DFT results

At the SevenNet-l3i5 (machine-learned potential) level, tetragonal Ba$_{2}$NRuZn (P4/mmm) (remark: doubtful: it relaxed to a cell whose proportions differ from the given one's by over 8%) shows an energy of formation of -0.18 eV per atom.
At the r²SCAN+rVV10 level, tetragonal In$_{2}$Ni$_{2}$Sr (I4/mmm) shows an energy of formation of -0.22 eV per atom.
At the DFT (r2SCAN) level, LiHF2 (R-3m) shows an energy of formation of -2.46 eV per atom. Measurements on it find a formation enthalpy of -945.3 kJ/mol (298 K).
According to SOGGA, tetragonal Au$_{6}$In (P4/mmm) has an energy of formation of 0.03 eV per atom.
At the rVV10 level, monoclinic Ga$_{4}$Se$_{3}$Te (Pm) shows an energy of formation of -0.49 eV per atom.
According to SCAN+rVV10, orthorhombic O$_{4}$SeTe (Pmc2$_{1}$) has an energy of formation of -0.99 eV per atom.
At the DFT (r2SCAN) level, orthorhombic CaMg$_{2}$Se$_{3}$ (Immm) shows an energy of formation of -1.72 eV per atom.
According to TM, tetragonal Hf$_{5}$Mg (P4/mmm) has an energy of formation of 0.06 eV per atom.
According to DFT (PBEsol), orthorhombic AsSZn (Pmn2$_{1}$) has an energy of formation of -0.19 eV per atom.
At the DFT (r2SCAN) level, monoclinic In$_{3}$P$_{2}$Sb (Cm) shows an energy of formation of -0.28 eV per atom.
According to hybrid DFT (HSE06), tetragonal AuCuGeS$_{4}$Zn (I$\bar{4}$) has an energy of formation of -0.44 eV per atom.
At the PET-MAD-S 1.6 (machine-learned potential) level, trigonal As$_{2}$In$_{6}$PSb$_{3}$ (P3m1) shows an energy of formation of -0.27 eV per atom.
At the PET-OMat-S (machine-learned potential) level, Ta5Mo2 (R-3m) shows an energy of formation of -0.11 eV per atom.
At the DFT (PBEsol) level, triclinic Ag$_{4}$LaTe$_{8}$Y$_{3}$ (P1) shows an energy of formation of -0.91 eV per atom.
At the SevenNet-l3i5 (machine-learned potential) level, tetragonal GaInLi$_{2}$Se$_{4}$ (I$\bar{4}$2m) shows an energy of formation of -0.89 eV per atom.
According to vdW-DF-cx, trigonal CdHg$_{2}$S$_{6}$Zn$_{3}$ (P3m1) has an energy of formation of -0.66 eV per atom.
According to DFT (PBEsol), RbB3S5 (P1) has an energy of formation of -0.66 eV per atom.
According to PET-MAD-S 1.6 (machine-learned potential), orthorhombic Ca$_{2}$CdCuGa$_{6}$ (C222) has an energy of formation of -0.40 eV per atom.
At the DFT (LDA) level, monoclinic Cs$_{2}$SnTe$_{4}$Zn$_{2}$ (C2/m) shows an energy of formation of -0.65 eV per atom.
At the RPA@r²SCAN level, TaAl2W3 (P4/mmm) shows an energy of formation of 0.11 eV per atom.
According to SevenNet-l3i5 (machine-learned potential), rhombohedral O$_{6}$Rb$_{2}$SnTe (R3) has an energy of formation of -1.50 eV per atom.
According to PET-OMat-S (machine-learned potential), tetragonal LaPRu$_{2}$Si (I4mm) has an energy of formation of -0.98 eV per atom.
At the BEEF-vdW level, trigonal Br$_{6}$MgTh (P$\bar{3}$1m) shows an energy of formation of -1.83 eV per atom.
At the DFT (r2SCAN) level, Ga3AlNAs3 (Pmm2) shows an energy of formation of -0.41 eV per atom.
At the hybrid DFT (HSE06) level, Nb2C (Pnnm) (remark: doubtful: it includes the strain energy of another functional's geometry) shows an energy of formation of -0.67 eV per atom. As measured, Nb2C (cph metal sublattice) has a formation enthalpy of -195 kJ/mol, or -0.673 eV/atom (298 K).
According to mBEEF, orthorhombic HfRu$_{3}$Sc$_{2}$Si$_{3}$ (Amm2) has an energy of formation of -0.93 eV per atom.
At the MACE-MPA-0 (machine-learned potential) level, Cu3AsTe2Se2 (C2) shows an energy of formation of -0.10 eV per atom.
At the PET-OMAD-S (machine-learned potential) level, orthorhombic C$_{2}$Ta$_{2}$Zr (Immm) shows an energy of formation of -0.77 eV per atom.
According to DFT (PBEsol), Ba3Hf2ZrO9 (P-3m1) has an energy of formation of -3.41 eV per atom.
At the GAM level, monoclinic Ba$_{2}$Ca$_{2}$GeO$_{8}$Si (Pm) shows an energy of formation of -2.48 eV per atom.
At the DFT (r2SCAN) level, CsMg4As3 (P4/mmm) shows an energy of formation of -0.83 eV per atom.
At the vdW-DF3-opt1 level, monoclinic Cd$_{2}$Pb$_{2}$S$_{3}$Te (Pm) shows an energy of formation of -0.49 eV per atom.